When a-InGaZnO₄ (cooled at 3 K/ps) with interstitial Cl (site-averaged) is calculated with HSE06 + transition-state theory with r2SCAN prefactors (remark: a learned potential made the glass; not checked against measurements; a lower hop is often missed; one hop doesn't show how mobile it is), the log₁₀(k/s⁻¹) for the lowest-barrier Cl hop to another site, q = -1, 100 °C is -3.0, the log₁₀(k/s⁻¹) for the lowest-barrier Cl hop to another site, q = -1, 250 °C is 1.5 and the log₁₀(k/s⁻¹) for the lowest-barrier Cl hop to another site, q = -1, 400 °C is 4.0.